formula	space group	system	theory	remark	result	experimental value
GaAs with Mg impurities at 10^18.3 cm⁻³, grown at 800 °C under conditions corresponding to 0.9 on a scale from anion-poor (0) to anion-rich (1)	-	-	VASP (PBEsol with hybrid band edges)	-	base-10 logarithm of the hole concentration per cm³ 18.28; acceptor binding energy 0.0203 eV; log₁₀(compensating charge density/cm⁻³) 16.86; log₁₀(solubility/cm⁻³) 18.85; supersaturation Δμ -0.235 eV	-
Pt₅Si	I4/mcm	-	r2SCAN meta-GGA	-	calculated density 18.68 g/cc; cohesive energy per atom 5.83 eV/atom; N(EF) 0.80 per eV per atom	-
ScAl2N3	Cmc21	-	r2SCAN meta-GGA	-	G 88 GPa; Young modulus 227 GPa	-
LuNaO₂	R3̄m	-	r2SCAN meta-GGA	-	calculated density 7.29 g/cc; energy relative to competing phases -141 meV atom⁻¹; cohesive energy per atom 5.81 eV/atom	-
SnTl₂F₆	P3̄m1	-	r2SCAN meta-GGA	-	cell volume per atom 17 Å³/atom	-
Mo(100)-supported MnO/CaO bilayer (MnO outermost)	-	-	VASP (PBE+U)	-	WF 2.76 eV; ΔE_ordering 16.4 meV; film force per width F/w -6.19 N/m; interface separation work (W_sep) 1.65 J m-2	-
YKO₂	R3̄m	-	r2SCAN meta-GGA	-	calculated density 4.15 g/cc; energy relative to competing phases -142 meV atom⁻¹; cohesive energy per atom 5.67 eV/atom	-
solute Mg in host Al (T = 230 °C, +0.4 GPa applied)	-	-	VASP (PBE)	positive pressure is hydrostatic tension	solute–vacancy exchange barrier 0.423 eV; solute relaxation volume Ω_rel 5.06 Å3; attempt frequency 5.24 THz; log10 impurity diffusivity [cm^2/s] -13.37	-
Bi₃La₂Ba₄	Fmmm	-	DFT (PBE)	-	formation energy from the elements -0.8 eV/atom	-
H₂N–Si–Si(O)–H surface dimer	-	-	VASP (PBE, half hole)	-	O 1s CLS -1.64 eV; 2p core-level shift (CLS) of the left silicon atom 0.38 eV	-
W₂CO₂	R3̄m	-	r2SCAN meta-GGA	-	calculated density 12.07 g/cc; energy relative to competing phases 161 meV atom⁻¹; cohesive energy per atom 7.02 eV/atom; N(EF) 0.05 per eV per atom	-
PtHg₂Cl₇	P1̄	-	r2SCAN+rVV10	-	cell volume per atom 25 Å³/atom	-
AgKO	I4/mmm	-	r2SCAN meta-GGA	-	calculated density 4.11 g/cc; energy relative to competing phases -58 meV atom⁻¹; cohesive energy per atom 3.07 eV/atom	AgKO (tetragonal, I-4): density 4.01 g/cm³ (directly measured density)
WS₂ with Nb impurities at 10^20.6 cm⁻³, grown at 1100 °C under conditions corresponding to 0.75 on a scale from anion-poor (0) to anion-rich (1)	-	-	HSE06 defect energies with mass action	-	base-10 logarithm of the hole concentration per cm³ 20.60; supersaturation Δμ -0.0189 eV	-
Ce₂PON	P3m1	(112̄0)-oriented surface	r2SCAN meta-GGA	-	surface energy 1.2 J m-2	-
TaO(AsO4)	P212121	(011) surface	r2SCAN meta-GGA	-	surface energy 1.1 J m-2	-